Calculated properties

Ir3Au [R-3m, rhombohedral] | HSE06 | average DOS within approximately ±0.2 eV of the Fermi level 0.694 states/eV per atom | avg. Fermi velocity v_F 6.646 10⁵ m/s
tau-manganese aluminum, -1% uniaxial strain along [100] | HSE06 | average DOS within approximately ±0.2 eV of the Fermi level 0.334 states/eV per atom | electron spin polarization in an energy window around E_F -43.43 % | largest local spin magnetic moment μ_spin 3.917 μB [experiment: unstrained MnAl (τ, P4/mmm): ordered moment = 1.94 μB (for Mn)]
Y2PdGa [Amm2, orthorhombic] | PBEsol | average DOS within approximately ±0.2 eV of the Fermi level 0.858 states/eV per atom | avg. Fermi velocity v_F 2.691 10⁵ m/s | Voigt–Reuss–Hill shear modulus 25.35 GPa | Young's modulus (Voigt–Reuss–Hill average) 68.65 GPa | Drude plasma energy ħω_p averaged over directions 2.837 eV | direction-averaged resistivity scaling figure of merit (ρ_0λ) 18.10 10⁻¹⁶ Ω m²
SrAg5 [P6/mmm, hexagonal], +1.5% biaxial strain in the (11-20) plane | SCAN+rVV10 | average DOS within approximately ±0.2 eV of the Fermi level 0.377 states/eV per atom | ΔE vs. the undeformed cell 2.430 meV/atom | ⟨σ_∥⟩ (tension positive) 1.548 GPa
NbAl [Cmmm, orthorhombic] | HSE06 | average DOS within approximately ±0.2 eV of the Fermi level 0.316 states/eV per atom | avg. Fermi velocity v_F 7.177 10⁵ m/s
MoAu3 [R-3m, rhombohedral], on the lattice of MoPd3 | LDA | average DOS within approximately ±0.2 eV of the Fermi level 0.606 states/eV per atom | avg. Fermi velocity v_F 5.634 10⁵ m/s
AuPt [P-6m2] | LDA | average DOS within approximately ±0.2 eV of the Fermi level 1.310 states/eV per atom | avg. Fermi velocity v_F 3.027 10⁵ m/s
BaCa2Al [P4/mmm, tetragonal], on the lattice of BaCa2Mg | vdW-DF-cx (remark: doubtful) | average DOS within approximately ±0.2 eV of the Fermi level 1.198 states/eV per atom